First-principles data

According to r2SCAN, TaNb2N3 [P21/m] (+1% uniaxial strain along [001]) has a longest distance from N to its first shell of neighbours of 2.301 Å and a mean transverse strain of -0.411 %.
At the PBE level, TbFe10Ge2 [P4/nmm] shows a volume of 13.2 Å³ per atom.